Simulation summary

The neutral V_Si defect in Hf3Si3N8 (space group R3) (cell size N_atoms = 28) was studied in DFT-PBEsol, where its mean radial shift ⟨Δr⟩ of the defect's first neighbours (negative if inward) equals 0.378 Å and its maximum host-atom displacement equals 0.619 Å.

Within DFT-PBEsol, the neutral V_N defect (site 2 of 2) in β-Si3N4 (cell size N_atoms = 28) is found to have a mean radial shift ⟨Δr⟩ of the defect's first neighbours (negative if inward) of -0.106 Å and a maximum host-atom displacement of 0.214 Å.

Within DFT-PBEsol, the neutral V_Co defect (4-fold site) in Hf4Co7Ge6 (space group Im-3m) (cell size N_atoms = 34) is found to have a mean radial shift ⟨Δr⟩ of the defect's first neighbours (negative if inward) of -0.075 Å and a maximum host-atom displacement of 0.075 Å.

Within DFT (r2SCAN), a neutral As vacancy in cubic BAs (space group F-43m) (32-atom cell) is found to have a mean radial shift ⟨Δr⟩ of the defect's first neighbours (negative if inward) of 0.129 Å and a maximum host-atom displacement of 0.129 Å.

The neutral V_Nb defect in TiNbB4 (space group P6/mmm) (cell size N_atoms = 24) was studied in DFT (r2SCAN), where its mean radial shift ⟨Δr⟩ of the defect's first neighbours (negative if inward) equals -0.038 Å and its maximum host-atom displacement equals 0.040 Å.

Within DFT-PBE, the neutral V_Li defect in monoclinic Li2CO3 (cell size N_atoms = 36) is found to have a mean radial shift ⟨Δr⟩ of the defect's first neighbours (negative if inward) of 0.161 Å and a maximum host-atom displacement of 0.195 Å.

Within DFT-PBEsol, the neutral Cr_Cu defect in CuCrS2 (space group R3m) (cell size N_atoms = 28) is found to have a mean radial shift ⟨Δr⟩ of the defect's first neighbours (negative if inward) of 0.004 Å and a maximum host-atom displacement of 0.056 Å.

Within DFT-PBE, the neutral V_N defect (site 2 of 4) in ordered In0.75Ga0.25N (space group P3m1) (cell size N_atoms = 32) is found to have a mean radial shift ⟨Δr⟩ of the defect's first neighbours (negative if inward) of -0.057 Å and a maximum host-atom displacement of 0.075 Å.

The neutral V_Rb defect in vacancy-ordered double perovskite Rb2SnCl6 (space group Fm-3m) (cell size N_atoms = 36) was studied in DFT-PBEsol, where its mean radial shift ⟨Δr⟩ of the defect's first neighbours (negative if inward) equals 0.066 Å and its maximum host-atom displacement equals 0.067 Å.

Within PBE+D3(BJ), a neutral S vacancy (site 2 of 3) in NbWS3Te (space group P3m1) (24-atom cell) is found to have a mean radial shift ⟨Δr⟩ of the defect's first neighbours (negative if inward) of -0.082 Å and a maximum host-atom displacement of 0.137 Å.

The neutral V_Ge defect (site 1 of 4) in GeSi2 (space group Cm) (cell size N_atoms = 36) was studied in DFT-PBE, where its mean radial shift ⟨Δr⟩ of the defect's first neighbours (negative if inward) equals -0.192 Å and its maximum host-atom displacement equals 0.293 Å.

Within DFT-PBEsol, the neutral V_Ti defect in ordered Hf0.5Ti0.5O2 (space group P2_1) (cell size N_atoms = 24) is found to have a mean radial shift ⟨Δr⟩ of the defect's first neighbours (negative if inward) of 0.187 Å and a maximum host-atom displacement of 0.339 Å.

Within PBE+D3(BJ), the neutral V_W defect in TaWS4 (space group P-6m2) (cell size N_atoms = 24) is found to have a mean radial shift ⟨Δr⟩ of the defect's first neighbours (negative if inward) of 0.037 Å and a maximum host-atom displacement of 0.084 Å.

The neutral Zr_Hf defect (site 2 of 3) in Hf5ZrN6 (space group P-3m1) (cell size N_atoms = 36) was studied in DFT-PBE, where its mean radial shift ⟨Δr⟩ of the defect's first neighbours (negative if inward) equals 0.041 Å and its maximum host-atom displacement equals 0.041 Å.

Within DFT-PBEsol, a neutral Hg vacancy in CdHgZnSe3 (space group Imm2) (30-atom cell) is found to have a mean radial shift ⟨Δr⟩ of the defect's first neighbours (negative if inward) of -0.269 Å and a maximum host-atom displacement of 0.329 Å.

A neutral Si-on-Ge antisite in V6GeSi (space group Pm-3) (32-atom cell) was studied in DFT-PBE, where its mean radial shift ⟨Δr⟩ of the defect's first neighbours (negative if inward) equals -0.031 Å and its maximum host-atom displacement equals 0.031 Å.

The neutral V_Sc defect (site 3 of 3) in Sc6InN7 (space group C2/m) (cell size N_atoms = 42) was studied in DFT-PBEsol, where its mean radial shift ⟨Δr⟩ of the defect's first neighbours (negative if inward) equals 0.146 Å and its maximum host-atom displacement equals 0.154 Å.

A neutral Mg vacancy (site 1 of 2) in Mg2GeSiN4 (space group P21) (32-atom cell) was studied in DFT (LDA), where its mean radial shift ⟨Δr⟩ of the defect's first neighbours (negative if inward) equals 0.173 Å and its maximum host-atom displacement equals 0.264 Å.

Within DFT-PBE, the neutral V_Sc defect in Sc2AlN3 (space group I4/mmm) (cell size N_atoms = 30) is found to have a mean radial shift ⟨Δr⟩ of the defect's first neighbours (negative if inward) of 0.132 Å and a maximum host-atom displacement of 0.351 Å.

Within DFT (r2SCAN), a neutral Th vacancy in Th2Ga (space group I4/mcm) (24-atom cell) is found to have a mean radial shift ⟨Δr⟩ of the defect's first neighbours (negative if inward) of -0.023 Å and a maximum host-atom displacement of 0.366 Å.

The neutral V_Hf defect in vacancy-ordered double perovskite Cs2HfI6 (cell size N_atoms = 36) was studied in DFT-PBE, where its mean radial shift ⟨Δr⟩ of the defect's first neighbours (negative if inward) equals -0.034 Å and its maximum host-atom displacement equals 1.933 Å.

Within DFT-PBEsol, the neutral V_O defect (next to 2 Al and 1 Co) in Na2CoAlO4 (space group C2/m) (cell size N_atoms = 32) is found to have a mean radial shift ⟨Δr⟩ of the defect's first neighbours (negative if inward) of 0.021 Å and a maximum host-atom displacement of 0.150 Å.

The neutral Zr_Hf defect in Hf6ZrInN8 (space group I4/mmm) (cell size N_atoms = 32) was studied in DFT-PBEsol, where its mean radial shift ⟨Δr⟩ of the defect's first neighbours (negative if inward) equals 0.033 Å and its maximum host-atom displacement equals 0.033 Å.

The neutral Zr_Se defect in ZrTaSe2Te2 (space group P2/m) (cell size N_atoms = 24) was studied in DFT-PBEsol, where its mean radial shift ⟨Δr⟩ of the defect's first neighbours (negative if inward) equals -0.053 Å and its maximum host-atom displacement equals 0.221 Å.